Calculated properties

Rb3AsO4 (Pnma) by r2SCAN shifted to the HSE06 gap → long-wavelength refractive index 1.60, electronic dielectric constant 2.57, n at 589 nm 1.62, Δn (long-wavelength limit) 0.006, 589 nm birefringence 0.007, Abbe number 54
As6 K3 Pa1 U2 (C2/m, monoclinic) by r2SCAN+rVV10 shifted to the HSE06 gap → long-wavelength refractive index 3.19, electronic dielectric constant 10.2, n at 589 nm 3.67, Δn (long-wavelength limit) 0.854, 589 nm birefringence 1.124, direct absorption onset at α = 1 μm⁻¹ 1.50 eV